Ir4Co8NiPt [C2] by vdW-DF2 (remark: doubtful: it includes the strain energy of another functional's geometry) -> energy of mixing ΔE_mix (reference states: Ir2Co4Pt and Ir2Co4Ni, both in space group Imm2) -1.891 meV/atom